Crystal, Case, Functional, Remark, Result
a-SiO2 with an OH site density of 4.1 sites/nm², "reaction OH* + MeSO3H → O3SMe* + H2O (MeSO3H = methanesulfonic acid), 1.45 nm² cell, gas at 10 Pa", transition-state theory on HSE06-D3(BJ)//r²SCAN+rVV10, r2SCAN+rVV10 missed its lab check on sticking probabilities; one patch of a glass that a learned potential made; the slab has a lower form, Arrhenius activation energy of the reaction from the adsorbed state (250 °C) 0.68 eV; log10 of the rate constant of the reaction from the adsorbed state in s⁻¹ (250 °C) 4.4; log10 of the reverse rate constant in s⁻¹ (250 °C) 8.5; log10 of the reaction probability per collision (250 °C) -1.8
Ru(0001) (clean surface), "reaction Ru(chd)(CO)3 → C9H7O3Ru* + H* (by C-H scission; Ru(chd)(CO)3 = tricarbonyl(1,3-cyclohexadiene)ruthenium) at a full inhibitor layer of butanal (bound by butanal → C4H7O* + ½ H2; 3.8 per nm²), less one molecule per cell,, 1.57 nm² cell, gas at 10 Pa", transition-state theory on r²SCAN+rVV10, "not checked against measurements; an unconfirmed saddle; the inhibitors move aside, over an unknown barrier; with estimated vibrations", Arrhenius activation energy of the reaction from the adsorbed state (250 °C) 0.45 eV; log10 of the prefactor of the reaction from the adsorbed state in s⁻¹ (250 °C) 13.1; log10 of the rate constant of the reaction from the adsorbed state in s⁻¹ (250 °C) 8.8; log10 of the reverse rate constant in s⁻¹ (250 °C) -0.5; log10 of the reaction probability per collision (250 °C) -4.7
a-Al2O3 with an OH site density of 7.2 sites/nm², "reaction Mo(C6H6)2 → Mo(C6H6)* + C6H6 at a full inhibitor layer of bis(dimethylamino)dimethylsilane (bound by SiMe2(NMe2)2 + H* → SiC4H12N* + C2H7N; 1.8 per nm²), less one molecule per cell,, 1.11 nm² cell, gas at 10 Pa", transition-state theory on optB88-vdW//r²SCAN+rVV10, "not checked against measurements; from a constrained structure, not a true saddle; one patch of a glass that a learned potential made; the slab has a lower form; the true top may be higher; with estimated vibrations", Arrhenius activation energy of the reaction from the adsorbed state (250 °C) 0.96 eV; log10 of the rate constant of the reaction from the adsorbed state in s⁻¹ (250 °C) 4.3
"amorphous Si3N4 film surface with NH2 and NH site densities of 4.3 and 4.3 nm⁻², respectively", "reaction N-H* + Ru(tmm)(CO)3 → N-Ru(CO)3(tmm·H)* (Ru(tmm)(CO)3 = tricarbonyl(trimethylenemethane)ruthenium) at a full inhibitor layer of dichlorodimethylsilane (bound by SiMe2Cl2 + H* → SiC2H6Cl* + HCl; 2.6 per nm²), less one molecule per cell,, 1.16 nm² cell, gas at 10 Pa", transition-state theory on HSE06-D3(BJ)//r²SCAN+rVV10, "not checked against measurements; from a constrained structure, not a true saddle; its edge-sharing tetrahedra may be unusually reactive; one patch of a glass that a learned potential made; the slab has a lower form; the true top may be higher; with estimated vibrations", "Arrhenius activation energy of the reaction from the adsorbed state (250 °C) 1.23 eV; log10 of the rate constant of the reaction from the adsorbed state in s⁻¹ (250 °C) 1.3; log10 of the reverse rate constant in s⁻¹ (250 °C) 6.7; log10 of the forward rate per site in s⁻¹, ignoring the reverse reaction (250 °C) -7.2"